| crystal | symmetry | case | theory | remark | result |
|---|---|---|---|---|---|
| WRuCu2Al6 | Amm2 | (0 1 0) surface, 4.3 Å thick film | DFT-r2SCAN | - | surface formation energy 1.47 J/m² |
| HfZr2TiN4 | P4mm | - | r²SCAN+SOC | doubtful: it includes the strain energy of another functional's geometry | formation energy per atom -1.90 eV/atom |
| Co2RhPd12 | C2/m | - | DFT-HSE06 | doubtful: it includes the strain energy of another functional's geometry | formation energy per atom -0.16 eV/atom |
| Rb2NaAs | P63/mmc | Sn dopant on an As site (Sn_As), sublattice concentration 1/8 | mBEEF | doubtful: it includes the strain energy of another functional's geometry | substitution energy 1.70 eV |
| MnCr2TiSe6 | R3 | Sn substituting for Cr (site 1 of 2), 1 in 6 | DFT-r2SCAN | - | substitution energy 1.40 eV |
| RbInW2O8 | P-3m1 | P substituting for O (1-fold site), 12.5% P | PBEsol+SOC | - | net magnetic moment of the simulation cell (spin only) 1 Bohr magnetons; largest local magnetic moment (spin contribution) 0.323 Bohr magnetons; magnitude of the largest atomic orbital magnetic moment 0.096 Bohr magnetons |
| Nb2IrPdSi2 | Pmc21 | (0 1 0) surface, 22.0 Å thick film | DFT-r2SCAN | - | calculated band-gap energy 0.00 eV |
| PtNiO2 | - | (11-20) surface slab, slab thickness of about 7 Å, indexed in the ordered cell, Ni atoms nearest the surface replaced with Cr | DFT-PBEsol | - | mean distance to the closest neighbouring atom 1.899 angstrom; height difference Δz between the highest and lowest atoms 5.731 angstrom; distance from a substituted site to the nearest host atom in the film 1.851 angstrom |
| InAl5As6 | P1 | neutral Al on the As site (Al_As) (site 3 of 3), supercell of 36 atoms | DFT-r2SCAN | - | net magnetic moment of the simulation cell (spin only) 2 Bohr magnetons; largest local magnetic moment (spin contribution) 0.336 Bohr magnetons |
| Co3PdNi2 | P3m1 | (11-20) surface, 3.8 Å thick film | DFT-HSE06 | doubtful: the cells may be in different spin or electronic states, so their differences needn't come from the stated change | average DOS within approximately ±0.2 eV of the Fermi level 0.241 states/eV per atom; spin polarisation of the electronic states near the Fermi level -0.95 % |
| TiPd | P4/mmm | (1 1 0) surface, 21.7 Å thick film | DFT-HSE06 | - | work function 4.01 eV |
| In2GaAlSe6 | C2/c | (110) surface, 8.7 Å film | DFT-HSE06 | - | calculated band-gap energy 2.29 eV |
| Ni3CuAl6 | P3m1 | - | mBEEF | - | average DOS within approximately ±0.4 eV of the Fermi level 0.223 states/eV per atom |
| paramontroseite VO2 | - | Cr dopant on a vanadium site (Cr_V), sublattice concentration 1/8 | DFT-PBEsol | - | substitution energy 1.15 eV |
| RhCo4 | R-3m | - | optB88-vdW | - | magnetic moment 1.42 μ_B/atom |
| Hf5CuZn4 | P4/mmm | neutral Zn-site vacancy (V_Zn) (site 2 of 2), supercell of 40 atoms | DFT-r2SCAN | - | mean radial displacement of the defect's first coordination shell (positive outward) -0.078 angstrom; maximum host-atom displacement Δr_max 0.141 angstrom |
| YScCu | P4/nmm | (1 0 1) surface, 11.1 Å thick film | DFT (LDA) | - | average DOS within approximately ±0.2 eV of the Fermi level 1.203 states/eV per atom |
| AsSBr | P21/m | sheet, 1 layer | DFT (LDA) | doubtful: it includes the strain energy of another functional's geometry | formation energy per atom -0.44 eV/atom |
| CsRb4Br5 | I4/mmm | - | PET-OMat-S (machine-learned potential) | - | modulus of rigidity (Hill average) 5.98 GPa; Young's modulus E in the Hill approximation 15.31 GPa; stiffness matrix element C11 19.10 GPa; stiffness matrix element C12 11.23 GPa; stiffness matrix element C13 4.50 GPa; stiffness matrix element C33 25.99 GPa |
| HfZrTi2Te6 | Pm | - | PET-OMat-S (machine-learned potential) | - | transverse wave speed c_T in a polycrystalline solid 2.010 km/s; elastic-constant Debye temperature T_D 222.3 K |
| TiNi5 | Cmmm | (010) surface, 10.5 Å film | DFT-r2SCAN | - | mean distance to the closest neighbouring atom 2.456 angstrom; film thickness (nucleus to nucleus) 8.739 angstrom; smallest interatomic separation 2.435 angstrom |
| Ca2Cu4Zn3Al | P-4m2 | Ga substituting for Al, 1 in 4 | r²SCAN+rVV10 | - | average DOS within approximately ±0.4 eV of the Fermi level 0.428 states/eV per atom |
| Bi2S2Te | R-3m | sheet, 1 layer | PBEsol+D3(BJ) | - | electron affinity χ 4.87 eV |
| Ti2SiSb3 | P-4m2 | Cd dopant on a Sb site (Cd_Sb) (9-fold site), sublattice concentration 1/12 | r²SCAN+rVV10 | doubtful: the average over energy may be far from the value at the Fermi level itself, and can even change the other way | average DOS within approximately ±0.4 eV of the Fermi level 0.433 states/eV per atom |
| Hf2IrNi3Si4 | P-4m2 | Co substituting for Ni (8-fold site), 1 in 12 | DFT-PBEsol | - | average DOS within approximately ±0.4 eV of the Fermi level 0.332 states/eV per atom |
| VS2N3Cl2 | P-1 | P dopant on a N site (P_N) (next to 1 S and 1 V), with 16.7% phosphorus | DD-r²SCANH | - | calculated maximum gap around the Fermi energy 1.923 eV; calculated E_gap (HOMO-LUMO) 1.923 eV; net magnetic moment of the simulation cell (spin only) 2 Bohr magnetons |
| Hg6SeTe5 | P2 | Cd substituting for Hg (site 3 of 4), 1 in 12 | DFT-PBEsol | - | calculated maximum gap around the Fermi energy 0.327 eV; calculated E_gap (HOMO-LUMO) 0.327 eV |
| AlGa7Ge4O20 | P2 | - | DFT-PBEsol | doubtful | hole effective mass (harmonic mean over directions) 3.493 m₀ |
| BaRuP | P4/nmm | - | DFT-HSE06 | - | average DOS within approximately ±0.2 eV of the Fermi level 0.448 states/eV per atom |
| Mg3Rh2PdIn3 | P-62m | Ag dopant on a Rh site (Ag_Rh), sublattice concentration 1/6 | r²SCAN+rVV10 | - | average DOS within approximately ±0.4 eV of the Fermi level 0.406 states/eV per atom |
| BaSn2Te3 | C2/c | (001) surface, 8.7 Å film | DFT (LDA) | doubtful | surface formation energy 0.42 J/m² |
| RbMg4P2As | P4/mmm | neutral Mg vacancy, 32-atom cell | DFT-HSE06 | - | calculated maximum gap around the Fermi energy 0.887 eV; calculated E_gap (HOMO-LUMO) 0.000 eV; net magnetic moment of the simulation cell (spin only) 2 Bohr magnetons; largest local magnetic moment (spin contribution) 0.322 Bohr magnetons |